First-principles data

H2* → 2 H* on Cp-precovered Ru(10-15) (2.4 Cp/nm²), 1.69 nm² cell
functional: rev-vdW-DF2
remark: the search may have missed a lower arrangement of the layer
hydrogen–hydrogen distance in the transition structure (bond being broken): 1.10 Å
abs(ν_imag) at the TS, rigid slab: 607 cm⁻¹
q_ads(TS), net Bader charge: -0.17 e

H2* dissociation to 2 H* on Mo(321) pre-covered with 13.5 H atoms/nm², 1.11 nm² cell
functional: rev-vdW-DF2
hydrogen–hydrogen distance in the transition structure (bond being broken): 1.14 Å
abs(ν_imag) at the TS, rigid slab: 796 cm⁻¹
q_ads(TS), net Bader charge: -0.35 e
ZPVE correction to the forward barrier height: -0.09 eV